DFT results

r²SCAN run on Sr2MgCu2 (P4/mbm) finished: L* value = 86, color coordinate a* = 0.00, yellowness (b*) = 15, C* value in CIELAB color space = 15
r²SCAN run on Pt₂ZnAl (P4/mmm) finished: L* value = 76, color coordinate a* = 8, yellowness (b*) = 6, C* value in CIELAB color space = 10